Computed values

TaSi2(0001)/Y2SiO5(11-1)
functional: r2SCAN+rVV10 with HSE06 band edges
remark: this method failed a lab check: a barrier's change between two metals on one substrate
ΦBn: 1.92 eV
ΦBp: 4.64 eV

C2/c Y2GeO5(20-1) on Pm-3m LaAlO3(110)
functional: r2SCAN+rVV10
work of separation (WoS): 1.71 J m-2
minimum distance across the interface d_min: 1.84 Å
interface dipole: 0.18 eV